Relaxed structures from a DFT study of the ligand transfer F* + Hacac → acac* + HF, which hands acac to a top Hf atom (originally bonded to 6 F) on HfF4(100)

They can include metastable forms and reference structures, such as a clean host or a free molecule. Learned potentials proposed many of the starting structures, and made any amorphous part.

A slab (C5F128H8Hf32O2), relaxed in r2SCAN+rVV10 with the first 54 atoms held:
175
Lattice="12.5099 0 0 -3.1301 12.1119 0 0 0 30" pbc="T T F"
F 6.862 3.337 6
F -0.847 4.198 6.009
F -0.958 9.393 6
F 3.844 10.254 6.009
F 12.185 1.041 6.611
F 3.534 3.062 6.595
F 4.365 7.097 6.611
F 8.224 9.118 6.595
F 9.27 5.714 6.898
F 1.45 11.769 6.898
F 7.005 0.626 7.086
F -0.815 6.682 7.086
F 9.272 3.13 7.294
F 1.452 9.186 7.294
Hf 7.364 2.529 7.61
Hf 10.753 4.718 7.566
Hf -0.456 8.585 7.61
Hf 2.933 10.774 7.566
F 1.586 2.205 8.095
F 6.276 8.261 8.095
F 4.196 5.037 8.199
F 8.885 11.093 8.199
F 5.468 2.561 8.308
F 10.158 8.617 8.308
F 11.482 2.902 8.389
F 3.661 8.958 8.389
Hf -0.117 1.059 8.47
Hf 3.429 3.119 8.461
Hf 4.573 7.115 8.47
Hf 8.118 9.175 8.461
F 7.421 4.031 8.985
F -0.319 5.206 9.028
F -0.399 10.087 8.985
F 4.371 11.262 9.028
F 1.973 4.347 9.243
F 6.662 10.404 9.243
F 10.512 0.708 9.254
F 3.602 1.217 9.28
F 8.157 1.512 9.276
F 6.129 6.044 9.302
F 2.691 6.764 9.254
F 8.292 7.274 9.28
F 0.337 7.568 9.277
F -1.691 12.1 9.302
F 9.638 5.04 9.384
F 1.818 11.096 9.384
F 0.243 1.979 10.409
F 4.248 3.604 10.396
Hf 7.881 5.522 10.368
Hf 1.084 5.927 10.354
F 4.932 8.034 10.409
F 8.938 9.661 10.396
Hf 0.06 11.578 10.368
Hf 5.774 11.983 10.354
F 7.156 0.303 11.419
F 6.288 4.603 11.417
F 2.777 5.403 11.419
F -0.663 6.36 11.417
F -1.534 10.648 11.414
F 7.473 11.458 11.406
F 4.667 0.399 11.501
F 2.285 0.91 11.525
F 9.433 1.507 11.529
F 8.658 3.91 11.463
F 0.604 4.204 11.452
F 9.35 6.444 11.51
F 6.978 6.982 11.519
F 1.622 7.578 11.5
F 0.846 9.975 11.46
F 5.306 10.259 11.454
F 0.006 0.39 12.346
Hf 0.913 2.276 12.335
F 2.78 3.075 12.33
Hf 4.386 4.428 12.311
Hf 5.605 8.323 12.335
Hf 9.075 10.484 12.307
F 4.687 6.449 12.352
F 7.473 9.142 12.377
F 5.163 2.577 12.748
F 11.42 2.563 12.722
F 3.606 8.638 12.704
F 9.856 8.627 12.74
Hf 5.954 0.715 13.111
F 7.546 2.068 13.101
Hf 9.425 2.878 13.128
F 10.344 4.749 13.062
Hf 10.654 6.766 13.119
F -0.264 8.12 13.083
Hf 1.611 8.919 13.119
F 2.505 10.812 13.083
F 0.902 3.619 13.933
F 5.693 4.782 13.937
F 5.575 9.671 13.934
F -2.138 10.818 13.93
F 4.456 11.829 13.948
F 4.017 0.529 13.985
F 9.713 0.998 14.047
F 1.62 1.223 14.031
F 8.091 4.19 14.03
F 3.178 4.846 13.963
F -0.224 5.788 13.97
F 8.733 6.569 14.015
F 1.922 7.018 13.976
F 6.299 7.276 14.042
F 0.249 10.241 13.992
F 7.848 11.001 13.954
F 6.073 1.444 15.046
F 10.198 3.215 15.049
F -1.705 7.52 15.041
F 2.33 9.235 15.047
Hf 1.462 5.28 15.083
Hf 7.147 5.698 15.123
Hf 6.104 11.323 15.061
Hf -0.66 11.735 15.071
F 7.061 9.746 15.989
F 0.699 0.007 16.139
F 2.224 3.625 16.115
F 8.308 0.751 16.162
F 6.739 3.879 16.171
F -0.16 4.448 16.182
F 8.891 5.192 16.23
F 0.558 6.852 16.182
F -1.085 9.992 16.186
F 4.54 10.421 16.191
F 1.105 11.256 16.16
F 2.926 6.012 16.273
F 5.436 6.006 16.269
F 2.856 1.136 16.429
F 7.583 7.235 16.386
F 10.581 0.008 16.459
Hf 6.888 1.998 16.977
Hf 10.464 4.12 16.965
Hf -0.923 8.071 16.973
F 9.578 8.48 17.044
Hf 2.635 10.143 16.994
F 11.493 2.29 17.143
F 4.862 2.396 17.126
F 3.439 8.262 17.207
F 6.2 0.063 17.323
F 8.8 2.879 17.266
F 10.894 6.131 17.323
F 0.913 9.02 17.317
Hf 12.02 0.448 17.813
Hf 7.649 8.851 17.801
Hf 2.923 2.643 17.859
Hf 4.262 6.499 17.948
F 5.791 7.974 17.909
F 3.892 4.447 18.094
F 9.038 10.587 18.107
F 1.245 1.338 18.328
F 6.624 10.289 18.578
F 1.531 3.874 18.661
H 1.819 5.2 18.701
F 2.115 6.162 18.656
F 10.544 4.06 18.847
F -1.01 8.205 18.847
F 6.868 2.151 18.853
O 5.889 5.628 18.949
F 2.726 10.163 18.875
F 8.233 7.911 19.342
F 11.205 0.718 19.481
F 3.581 1.926 19.472
H 8.427 5.287 19.616
O 4.026 7.321 19.774
C 6.452 5.868 20.077
H 7.436 4.01 20.302
C 7.671 5.074 20.374
C 4.805 7.54 20.784
C 5.968 6.819 20.986
H 4.419 9.567 21.159
H 8.087 5.304 21.351
C 4.359 8.618 21.702
H 6.546 7.009 21.878
H 3.309 8.474 21.96
H 4.97 8.675 22.599

A slab (C5F128H8Hf32O2), relaxed in r2SCAN+rVV10 with the first 54 atoms held:
175
Lattice="12.5099 0 0 -3.1301 12.1119 0 0 0 30" pbc="T T F"
F 6.862 3.337 6
F -0.847 4.198 6.009
F -0.958 9.393 6
F 3.844 10.254 6.009
F 12.185 1.041 6.611
F 3.534 3.062 6.595
F 4.365 7.097 6.611
F 8.224 9.118 6.595
F 9.27 5.714 6.898
F 1.45 11.769 6.898
F 7.005 0.626 7.086
F -0.815 6.682 7.086
F 9.272 3.13 7.294
F 1.452 9.186 7.294
Hf 7.364 2.529 7.61
Hf 10.753 4.718 7.566
Hf -0.456 8.585 7.61
Hf 2.933 10.774 7.566
F 1.586 2.205 8.095
F 6.276 8.261 8.095
F 4.196 5.037 8.199
F 8.885 11.093 8.199
F 5.468 2.561 8.308
F 10.158 8.617 8.308
F 11.482 2.902 8.389
F 3.661 8.958 8.389
Hf -0.117 1.059 8.47
Hf 3.429 3.119 8.461
Hf 4.573 7.115 8.47
Hf 8.118 9.175 8.461
F 7.421 4.031 8.985
F -0.319 5.206 9.028
F -0.399 10.087 8.985
F 4.371 11.262 9.028
F 1.973 4.347 9.243
F 6.662 10.404 9.243
F 10.512 0.708 9.254
F 3.602 1.217 9.28
F 8.157 1.512 9.276
F 6.129 6.044 9.302
F 2.691 6.764 9.254
F 8.292 7.274 9.28
F 0.337 7.568 9.277
F -1.691 12.1 9.302
F 9.638 5.04 9.384
F 1.818 11.096 9.384
F 0.243 1.979 10.409
F 4.248 3.604 10.396
Hf 7.881 5.522 10.368
Hf 1.084 5.927 10.354
F 4.932 8.034 10.409
F 8.938 9.661 10.396
Hf 0.06 11.578 10.368
Hf 5.774 11.983 10.354
F 7.157 0.312 11.417
F 0.61 4.204 11.448
F 6.289 4.601 11.417
F 2.782 5.402 11.414
F -0.669 6.362 11.409
F -1.536 10.654 11.412
F 7.469 11.457 11.415
F 4.663 0.402 11.499
F 2.286 0.919 11.519
F 9.433 1.512 11.522
F 8.666 3.914 11.465
F 9.35 6.439 11.514
F 6.979 6.979 11.523
F 1.618 7.566 11.513
F 0.837 9.968 11.451
F 5.301 10.259 11.452
F 0.002 0.391 12.349
Hf 0.915 2.275 12.335
Hf 4.387 4.428 12.314
Hf 5.604 8.324 12.336
Hf 9.075 10.483 12.309
F 2.787 3.081 12.355
F 4.695 6.447 12.352
F 7.47 9.14 12.369
F 5.171 2.577 12.742
F 11.421 2.572 12.714
F 3.603 8.631 12.699
F 9.852 8.625 12.737
F 2.51 10.813 13.045
Hf 5.955 0.713 13.111
F 7.553 2.063 13.116
Hf 9.428 2.871 13.129
F 10.341 4.753 13.094
Hf 10.656 6.768 13.116
F -0.271 8.13 13.083
Hf 1.609 8.926 13.114
F 0.899 3.622 13.921
F 5.695 4.773 13.94
F -0.201 5.797 13.931
F 5.574 9.67 13.93
F -2.126 10.814 13.921
F 4.455 11.827 13.946
F 4.021 0.521 13.988
F 9.734 0.972 14.018
F 1.619 1.22 14.027
F 8.086 4.199 14.007
F 3.178 4.9 13.965
F 8.72 6.59 14.013
F 1.921 7.051 14.021
F 0.257 10.244 14
F 7.865 10.968 13.971
F 6.294 7.275 14.056
F -1.719 7.502 15.047
F 2.352 9.289 15.018
F 6.067 1.439 15.05
F 10.165 3.182 15.057
Hf 1.447 5.276 15.08
Hf 7.163 5.692 15.109
Hf 6.111 11.32 15.06
Hf -0.665 11.736 15.08
F 2.276 3.639 16.043
F 7.027 9.704 16.004
F 8.319 0.789 16.132
F -0.187 4.436 16.122
F -2.448 12.094 16.127
F 6.781 3.879 16.184
F 8.92 5.189 16.199
F 0.514 6.826 16.18
F -1.092 9.974 16.187
F 4.551 10.477 16.183
F 1.085 11.263 16.188
F 5.43 5.949 16.255
F 2.832 1.155 16.414
F 2.828 6.045 16.385
F 7.54 7.195 16.455
F 7.447 12.082 16.468
Hf 6.881 1.989 16.978
Hf 10.478 4.101 16.976
Hf -0.933 8.058 16.982
F 3.578 8.31 17.029
Hf 2.643 10.144 16.969
F 11.545 2.255 17.068
F 4.881 2.413 17.143
F 9.558 8.462 17.08
F 6.202 0.057 17.332
F 8.825 2.876 17.316
F 0.944 8.98 17.271
F 10.884 6.118 17.357
Hf 12.029 0.442 17.82
Hf 7.629 8.845 17.834
Hf 2.861 2.672 17.858
Hf 4.221 6.53 17.885
F 3.851 4.492 18.06
F 5.773 7.89 18.056
F 8.992 10.574 18.148
F 1.297 1.161 18.384
F 1.407 3.726 18.517
F 6.563 10.27 18.558
F 10.739 3.974 18.835
F 2.774 10.076 18.841
F 6.892 2.125 18.863
F -0.995 8.246 18.85
H 7.171 5.536 19.117
F 2.864 6.893 19.15
O 7.954 4.972 19.327
F 11.112 0.787 19.426
O 5.504 5.824 19.432
F 8.13 7.883 19.39
F 3.591 2.103 19.512
H 9.004 2.707 20.249
C 7.68 4.331 20.438
C 5.368 5.153 20.534
H 3.303 4.675 20.605
C 8.77 3.494 20.97
H 9.676 4.091 21.074
C 6.444 4.442 21.061
C 4.055 5.165 21.227
H 3.715 6.192 21.365
H 8.491 3.045 21.919
H 6.292 3.893 21.977
H 4.111 4.651 22.183
